MoFe3 [P63/mmc] by GGA-PBEsol => N(E) within ~0.4 eV of EF 1.249 states/eV per atom, spin polarisation in the vicinity of the Fermi level -17.68 %, maximum spin magnetic moment on a single atom 0.409 μB
Ge4NF4Cl [Cm], sheet, 1 layer by rVV10 => cleaving energy 0.3 J/m2
C40 VSi2, (0001) slab, d_slab = 8.4 Å by GGA-PBEsol => N(E) within ~0.2 eV of EF 0.673 states/eV per atom, spin polarisation in the vicinity of the Fermi level -6.96 %, maximum spin magnetic moment on a single atom 0.826 μB
MoSi2-type FeAl2 [I4/mmm], Zn substituting for Al, 1 in 18 by PET-OMat-S (machine-learned potential) => substitution energy E_sub 0.7 eV